Computed values

| Compound | System | Functional | Remark | Result |
|---|---|---|---|---|
| fluorinated bixbyite In2O3(111), with 3.4 F per nm² | reaction In* + 3 F* + NH3(g) → In vacancy + InF2(NH2)(g) + HF(g) at a top In atom (originally bonded to 3 O and 3 F), 1.78 nm² cell | r2SCAN+rVV10 | this method missed its lab check on which materials etch | net reaction energy per atom removed 6.99 eV |
| m-hafnia | N atom occupying an O lattice site paired with a N atom occupying an O lattice site, at O sites with 3 Hf neighbors (average 2.08 Å) and 3 Hf neighbors (average 2.08 Å), spin moment 0 μB in the 0 charge state and 1 μB in the -1 charge state, with the -1 charge state in a metastable structure | HISS | it has rearranged away from the named sites; one charge is never the lowest (negative U); such values missed their lab check | E_abs for electron photoemission to the conduction band from q = -1 (vertical) 2.32 eV |